Computed values

We ran DD-r2SCAN on N on O's site in rhombohedral LaAlO3 [R-3c] (in its lowest form at each charge) (remark: not checked against measurements) and found that its (3+/0) transition level above the valence band is 1.59 eV.

We ran LAK on r2SCAN geometries on an O atom (bonded to 3 In and 1 Zn; 3.15 Å from the defect) at interstitial H (charge -1; as H on metal; nearest metals In at 1.8 Å, In at 2.0 Å, Ga at 2.1 Å, In at 2.6 Å and In at 3.5 Å) in amorphous In-Ga-Zn-O (In:Ga:Zn = 4:2:3) (remark: such values missed their lab check; a learned potential made the glass; usually not the lowest form at this charge) and found that its ¹⁷O QCC (C_Q) is 2.07 MHz.

We ran LAK on r2SCAN geometries on a Ga atom (bonded to 5 O; 3.40 Å from the defect) at interstitial H (charge -1; as a hydroxyl; nearest metals Ga at 2.4 Å, Zn at 2.5 Å, Zn at 2.5 Å, Zn at 2.9 Å and Ga at 3.1 Å) in low-density amorphous structure of InGaZnO4 at 5.53 grams per cubic centimetre (remark: such values missed their lab check; a learned potential made the glass; it may ionize in a larger cell; metals trap two of the electrons, and in HSE06 such forms are almost never as stable as charge +1; includes a lasting rearrangement of the glass; the sign means little, as η is near 1) and found that its C_Q (e²qQ/h) of ⁷¹Ga is -14.4 MHz.

We ran LC-ωPBE-D3(BJ)/SMD//B3LYP-D4 on the breaking of the Ge-Si bond in a cluster model of SiGe, GeHF2-SiH3, on reaction with F⁻ in the aqueous phase (3 further explicit waters, etchant at 1 mol/L, associative path) (remark: this method missed its lab check; the change with temperature is unreliable; B3LYP-D4 and ωB97M-V disagree, so the saddle may be misplaced; ωB97M-V's barriers for Ge and SiGe are far above those from measured etch rates) and found that its log10 of the pseudo-first-order Eyring rate constant per bond in s⁻¹ at 80 °C and 1 mol/L etchant is -13.2.

We ran PBE0-D3(BJ)//ωB97X-D3(BJ) on gaseous MoF3 (name: molybdenum trifluoride) (remark: not checked against measurements) and found that its IE_v is 9.96 eV, its adiabatic IE is 9.53 eV and its VEA is 0.91 eV.

When the reaction Ru(cymene)(chd) → Ru(cymene)* + chd* (with further changes of bonds; Ru(cymene)(chd) = (1,3-cyclohexadiene)(p-cymene)ruthenium) on pristine C54-TiSi2(001) (1.57 nm² cell) is calculated with r2SCAN+rVV10 (remark: the slab has a lower form), the TS imaginary frequency (lower bound) is 70 cm⁻¹.

When an As substitutional on O (AsO) in cubic magnesium oxide (MgO) [Fm-3m] (charge -1, no free-carrier scattering, 1e20 defects/cm³) is calculated with HSE06 (partly with r2SCAN force constants) + T-matrix and Boltzmann transport (remark: the same calculation in r2SCAN missed its lab check on dopants that give free carriers; the defect's scattering is probably a little low), the lattice thermal conductivity κ_L at room temperature including only the force-constant perturbation of the defect is 37.1 W m-1 K-1.

We ran ωB97M-V//ωB97X-D3(BJ) on gaseous IrF3 (name: iridium trifluoride) (remark: a ground state's spin is unsure) and found that its E(cation//cation) − E(cation//neutral) is -0.19 eV and its negative-ion energy change on relaxing from the neutral's geometry is -0.57 eV.